First-principles data

bare (001) surface of the monoclinic polymorph of WO3, ordered monolayer of the thiol C12H10S (R-SH → RS* + H*, R = biphenyl-4-yl, H* on a surface anion), grafting density 1.84 molecules/nm², 1 per simulation cell by r2SCAN+rVV10 on rev-vdW-DF2 geometries (remark: this kind of calculation missed its lab check; such changes were mostly too negative; protons moved, so the layer isn't quite the equation's product) => change in work function on coating (the step in the vacuum level, with no band bending) -1.25 eV
HfO2(-111) (monoclinic, clean surface), N atom (bonded to 2 C and Hf, and to Hf of the surface; one of 2 alike) of intact adsorbed Hf(NEtMe)4, 0.76 nm⁻² coverage by r2SCAN+rVV10 => bond length N-C 1.47 Å, bond length N-Hf 2.24 Å, bond length N-Hf (to the surface) 2.30 Å, height above the adsorbate-free surface's top heavy atom 1.4 Å
moly disilicide [I4/mmm, tetragonal], vacancy-mediated migration of nickel, occupying the Mo lattice site, associated with a missing Mo atom by RPBE on r2SCAN geometries (remark: not checked against measurements; may not be converged with the cell's size) => solute-vacancy binding energy (positive if they attract) 0.22 eV
indium zinc oxide (amorphous, 1 In per 3 Zn), Zn atom (bonded to 4 O; 2.96 Å from the defect) at interstitial H (charge -1; as H on metal; nearest metals Zn at 1.8 Å, Zn at 1.9 Å, In at 2.1 Å, Zn at 2.9 Å and Zn at 3.0 Å) by LAK on r2SCAN geometries (remark: such values missed their lab check; a learned potential made the glass; usually not the lowest form at this charge) => quadrupole coupling C_Q of ⁶⁷Zn -27.1 MHz
zinc-blende Si0.5Ge0.5, native germanium interstitial (Ge_i), an ordered alloy, charge +2, atom: Ge with 4 Si at 2.52 to 2.53 Å and 6 Ge at 2.86 Å, part of the defect by HSE06 ΔSCF on r2SCAN geometries (remark: such values missed their lab check; one k-point can split like atoms by about 0.3 eV) => core-level Ge 2p binding-energy shift (relative to the perfect crystal) 1.67 eV
amorphous In-Ga-Zn-O (In:Ga:Zn = 4:2:3), In atom (with a share of the trapped electrons; neighbours O at 2.13, 2.23, 2.25 and 2.27 Å; nearest metal Zn at 2.78 Å; 1.54 Å from the defect) at an O vacancy holding one H (charge -1; as H on metal; the missing O was bonded to 2 In and 2 Ga; nearest metals In at 1.5 Å, Zn at 1.7 Å, In at 2.3 Å, Ga at 2.8 Å and Ga at 3.7 Å) by DFT-r2SCAN (remark: not checked against measurements; a learned potential made the glass; metals trap two of the electrons, and in HSE06 such forms are almost never as stable as charge +1; without the cell's charged background, about 0.2 eV higher per unit of positive charge; with the core hole its sign may differ) => initial-state In 1s binding-energy shift (relative to its element's mean in the defect-free film) 0.60 eV, initial-state In 1s binding-energy shift (relative to the same atom without the defect) 0.59 eV
α-cristobalite SiO2(101) with 4.9 single silanols per nm², surface O atom (bonded to H and Si, and to Hf of the adsorbate; level with the adsorbate-free surface's top heavy atom) beside the adsorbed product of the step O-Hf(OiPr)3* + H2O → O-Hf(OH)(OiPr)2* + iPrOH (earlier: Hf(OiPr)4 monomer binds at O-H and loses OiPr as iPrOH), coverage 0.61 per nm² by r2SCAN on r2SCAN+rVV10 geometries (remark: the product may have lower forms) => Bader charge of O (ground state) -1.46 e, Bader charge of O (with the core hole, counting its charge) -0.86 e
the gas-phase reaction AlMe2I → AlMe2 + I by CCSD(T)//PBE0-D3(BJ) (remark: not checked against measurements) => bond dissociation enthalpy at 298 K 363.7 kJ/mol
clean (110) surface of tungsten, reaction Mo(NtBu)2(NMe2)2 → Mo(NtBu)2(NMe2)* + NMe2* (Mo(NtBu)2(NMe2)2 = bis(tert-butylimido)bis(dimethylamido)molybdenum) at a full inhibitor layer of butanal (bound by butanal → C4H7O* + ½ H2; 4.0 per nm²), less one molecule per cell,, in-plane cell area 1.48 nm², pressure of the gas 10 Pa by transition-state theory on optB88-vdW//r2SCAN+rVV10 (remark: not checked against measurements; the inhibitors move aside, over an unknown barrier; with estimated vibrations) => Arrhenius activation energy of the reaction from the adsorbed state (250 °C) 1.78 eV, log10 of the rate constant of the reaction from the adsorbed state in s⁻¹ (250 °C) -7.9, log10 of the reverse rate constant in s⁻¹ (250 °C) 0.0, log10 of the forward rate per site in s⁻¹, ignoring the reverse reaction (250 °C) -12.3
initially bare Mo(110), after adsorbing 7.2 F per nm², 0.84 nm² cell by r2SCAN+rVV10 => mean Bader charge before the modification (surface Mo bonded to 1 F of the added atoms) -0.07 e, mean Bader charge after the modification (surface Mo bonded to 1 F of the added atoms) 0.22 e, mean length of the intact back bonds to Mo before the modification (surface Mo bonded to 1 F of the added atoms) 2.695 Å, mean length of the intact back bonds to Mo after the modification (surface Mo bonded to 1 F of the added atoms) 2.700 Å
oxygen vacancy in amorphous indium–gallium–zinc oxide (In:Ga:Zn atomic ratio 2:1:2), structure 4, 161 atoms per cell by r2SCAN + transition-state theory (remark: a learned potential made the glass; not checked against measurements; corrected for the glass's own relaxation) => log10 of the defect's diffusivity in cm²/s (at 100 °C, Fermi level at the conduction band minimum, with trapping at charge 0) -20.3, log10 of the defect's diffusivity in cm²/s (at 200 °C, Fermi level at the conduction band minimum, with trapping at charge 0) -16.3, log10 of the defect's diffusivity in cm²/s (at 300 °C, Fermi level at the conduction band minimum, with trapping at charge 0) -13.7, log10 of the defect's diffusivity in cm²/s (at 400 °C, Fermi level at the conduction band minimum, with trapping at charge 0) -11.9
bare (100) face of TiN, reaction Mo(NtBu)2(NMe2)2 → Mo(NtBu)2(NMe2)* + NMe2* (Mo(NtBu)2(NMe2)2 = bis(tert-butylimido)bis(dimethylamido)molybdenum) at a full inhibitor layer of ethanol (bound by EtOH → C2H5O* + ½ H2; 6.7 per nm²), less one molecule per cell,, in-plane cell area 1.78 nm², pressure of the gas 10 Pa by transition-state theory on rev-vdW-DF2//r2SCAN+rVV10 (remark: not checked against measurements; a product has no bond to the surface, and might desorb; the product can fall back, so it assumes a further step that takes 1 s; with estimated vibrations) => log10 of the net rate per site in s⁻¹, ignoring competing reactions (150 °C) -28.9, log10 of the net rate per site in s⁻¹, ignoring competing reactions (250 °C) -27.0, log10 of the net rate per site in s⁻¹, ignoring competing reactions (350 °C) -25.7